Crystal, Case, Theory, Remark, "Energy of the N-enriched interface relative to the stoichiometric one (N2 reservoir at 0 K, no corrections) [eV per N added]"
ferroelectric Pca2_1 ZrO2(001) film sandwiched between Mo(110) electrodes under short-circuit conditions, "8 cation planes thick, bcc Mo strained to fit the film, abrupt single-domain model, polarization counted from cubic fluorite, with 1/2 N added for each outermost cation at its top interface, polarized away from the top interface", LDA on r2SCAN+rVV10 geometries, not checked against measurements; includes any change in the interface's reconstruction, -2.35